Simulation summary

Compound, Symmetry, Method, Result
Li2Sn5, P4/mbm, r2SCAN, number of 5s electrons per tin atom in filled states 1.5; centre of gravity of the occupied Sn 5s states with respect to the Fermi energy -7.02 eV; number of 5p electrons per tin atom in filled states 2.7; centre of gravity of the occupied Sn 5p states with respect to the Fermi energy -2.96 eV
Rb5NbO4F2, Amm2, r2SCAN, number of 4p electrons per rubidium atom in filled states 6.0; centre of gravity of the occupied Rb 4p states with respect to the top of the valence band -9.02 eV; number of 4d electrons per niobium atom in filled states 2.8; centre of gravity of the occupied Nb 4d states with respect to the top of the valence band -2.08 eV; number of 2p electrons per oxygen atom in filled states 5.0; centre of gravity of the occupied O 2p states with respect to the top of the valence band -0.96 eV
Ca2Mg6Zn3, "P-62m, no. 189", r2SCAN, number of 3d electrons per zinc atom in filled states 10; centre of gravity of the occupied Zn 3d states with respect to the Fermi energy -7.35 eV
C12H10Cl2NNaO5, P-1, r²SCAN+rVV10, number of 2p electrons per carbon atom in filled states 2.4; centre of gravity of the occupied C 2p states with respect to the top of the valence band -5.88 eV; number of 2p electrons per oxygen atom in filled states 4.7; centre of gravity of the occupied O 2p states with respect to the top of the valence band -4.27 eV; number of 2p electrons per nitrogen atom in filled states 2.7; centre of gravity of the occupied N 2p states with respect to the top of the valence band -6.81 eV
B3NbSc, "Cmcm, no. 63", r2SCAN, number of 3d electrons per scandium atom in filled states 1.9; centre of gravity of the occupied Sc 3d states with respect to the Fermi energy -2.71 eV; number of 4d electrons per niobium atom in filled states 4.0; centre of gravity of the occupied Nb 4d states with respect to the Fermi energy -2.65 eV; number of 2p electrons per boron atom in filled states 2.5; centre of gravity of the occupied B 2p states with respect to the Fermi energy -3.79 eV
LaPt2Si, "Cmcm, no. 63", r2SCAN, number of 3p electrons per silicon atom in filled states 2.8; centre of gravity of the occupied Si 3p states with respect to the Fermi energy -4.41 eV
AgGa5Sn, "P4/mmm, no. 123", r2SCAN, number of 5s electrons per tin atom in filled states 1.4; centre of gravity of the occupied Sn 5s states with respect to the Fermi energy -6.64 eV; number of 5p electrons per tin atom in filled states 2.3; centre of gravity of the occupied Sn 5p states with respect to the Fermi energy -3.45 eV
Al2La3, "Immm, no. 71", r2SCAN, number of 5d electrons per lanthanum atom in filled states 2.3; centre of gravity of the occupied La 5d states with respect to the Fermi energy -1.34 eV; number of 4f electrons per lanthanum atom in filled states 0.1; centre of gravity of the occupied La 4f states with respect to the Fermi energy -0.82 eV; number of 3p electrons per aluminum atom in filled states 2.1; centre of gravity of the occupied Al 3p states with respect to the Fermi energy -1.40 eV